First-principles data

2H-Si; PBEsol; computed smallest direct gap: 0.971 eV; vs measured: Si (diamond structure, Fd-3m): smallest direct gap = 3.35 eV (at Gamma point)
trigonal CaAlSiH in P3m1, -2% biaxial strain parallel to (0001); GW (G₀W₀@PBE); computed smallest direct gap: 1.806 eV
tetragonal HgH2 in P42/mnm; r2SCAN; computed smallest direct gap: 3.512 eV
rock-salt CaO in Fm-3m, +1.6% uniaxial strain along [111], other dimensions held; rev-vdW-DF2; computed smallest direct gap: 4.050 eV; vs measured: unstrained CaO (NaCl type, Fm-3m): smallest direct gap = 6.88 eV (single crystal, 2 K, direct gap at X point)
BAlN2 in R3m; rSCAN; computed smallest direct gap: 4.367 eV
cubic HfPtSi in F-43m, -1.5% biaxial strain parallel to (111); RPBE; computed smallest direct gap: 2.040 eV
CuAu-ordered GaP0.5As0.5, -3% biaxial strain parallel to (001); LDA; computed smallest direct gap: 1.032 eV; vs measured: GaP0.5As0.5 (alloy, F-43m): smallest direct gap = 2.04 eV (polycrystal, 1e+17 carriers per cm³, 300 K, electroreflectance)
tetragonal AlB2N2P in I-4m2, [100] axis strained uniaxially by -2.4%; r2SCAN; computed smallest direct gap: 1.240 eV
LaP in P63/mmc; r2SCAN; computed smallest direct gap: 0.212 eV
zircon-type LaPO4; HSE06; computed smallest direct gap: 7.465 eV; vs measured: LaPO4 (P21/c): band gap = 8.7 eV
zinc-blende GaP, +0.8% biaxial strain parallel to (001); HSE06@PBE; computed smallest direct gap: 2.640 eV; vs measured: unstrained GaP (F-43m): smallest direct gap = 2.78 eV (298 K, at zone centre)
tetragonal B3P2Sb in I-4m2; TASK; computed smallest direct gap: 0.584 eV